Computed values

At the r2SCAN meta-GGA level, In12RuLa4 in Im-3m shows an EFG Vzz (La) of 4.61 ×10²¹ V/m², an asymmetry parameter of the electric field gradient at La of 0.00, a magnitude of e²qQ/h at the La site of 23.0 MHz, a highest-frequency La NQR line of 4.92 MHz and an EFG Vzz (Ru) of 0.00 ×10²¹ V/m². At the r2SCAN meta-GGA level, MnPtAl in P63/mmc shows a volume-normalised absorption cross-section of a small spherical particle in water over 400–700 nm of 21 μm²/μm³ and a volume-normalised absorption cross-section of a small spherical particle in water over 700–1350 nm of 6.7 μm²/μm³. At the r2SCAN meta-GGA level, SnAu2Ba2P in P-6m2 shows an EFG Vzz (P) of -9.38 ×10²¹ V/m² and an asymmetry parameter of the electric field gradient at P of 0.00. At the r2SCAN meta-GGA level, SnLuSbO6 in P312 shows a magnitude of e²qQ/h at the O site of 5.47 MHz and a highest-frequency O NQR line of 1.55 MHz. According to r2SCAN+SOC, NaLi3SiO4 in I41/a has a spin-splitting energy ΔE (VB) of 0.00 meV, a spin-splitting parameter α of the valence band of 0.00 eV Å, a spin-orbit-induced spin splitting in the conduction band of 0.00 meV and a SOC-induced spin-splitting parameter α (conduction band) of 0.00 eV Å. At the r2SCAN meta-GGA level, RuSmGe in P4/nmm shows a bulk modulus K of 96 GPa. According to r2SCAN meta-GGA, Hf4CuSi4 in C2/m has a 5d orbital population per Hf atom (occupied states) of 3.3, a mean energy of the filled hafnium 5d states measured from the Fermi level of -2.47 eV, a 3d orbital population per Cu atom (occupied states) of 9.6, a mean energy of the filled copper 3d states measured from the Fermi level of -3.96 eV, a 3p orbital population per Si atom (occupied states) of 3.0 and a mean energy of the filled silicon 3p states measured from the Fermi level of -3.97 eV. At the r2SCAN+rVV10 level, EuPaAs2 in R-3m shows a net spin moment of 0.00 μB per atom.